At the r²SCAN+rVV10 level, Fr2AgCl7 in I4/mmm shows a volume per atom of 30.4 Å³/atom.